Computed values

When angelellite (Fe4O3(AsO4)2) in P-1, No. 2 is calculated with Meep, on r2SCAN+U with the gap of HSE06, the wire-grid polarizer extinction ratio at 248 nm is 20.5 dB and the pass-axis transmittance of the wire grid at 248 nm is 53 %.